First-principles data

With LAK on r2SCAN geometries, we obtain for an O atom (bonded to 2 In, 1 Ga and 1 Zn; 3.25 Å from the defect) at an O vacancy (charge +2; the missing O was bonded to 2 In and 1 Ga; nearest metals Ga at 2.0 Å, In at 2.4 Å, Zn at 2.8 Å, Ga at 2.8 Å and In at 2.8 Å) in amorphous InGaZnO4 of low density (4.75 g/cm³) (remark: such values missed their lab check; a learned potential made the glass; includes a lasting rearrangement of the glass) a ¹⁷O NMR quadrupolar coupling parameter C_Q of 4.18 MHz.